{"compound": "amorphous In-Ga-Zn-O (In:Ga:Zn = 2:1:3)", "system": "Ga atom (bonded to 5 O at 1.83 to 2.13 Å), sample 6, generated by quenching, no defect introduced", "method": "LAK on r²SCAN geometries", "remark": "such values missed their lab check; a learned potential made the glass", "⁷¹Ga QCC (C_Q) [MHz]": -22.6}